Calculated properties

crystal  space group  case  theory  result
FeSeS  P2₁2₁2  2/2 superlattice  PET-OMat-S+D3(BJ) (machine-learned potential)  G_Hill 110.2 GPa; Young's modulus (Voigt–Reuss–Hill average) 265.7 GPa; Poisson's ratio from the Hill-averaged bulk and shear moduli 0.206; aggregate compressional wave velocity V_P 6.877 km s⁻¹; v_t (polycrystal) 4.184 km s⁻¹; Θ_D (elastic) 562.0 K
Nb3Sb  Pm-3n  -  rSCAN  density of states N(E) averaged over approximately E_F ± 0.4 eV 0.555 states/eV per atom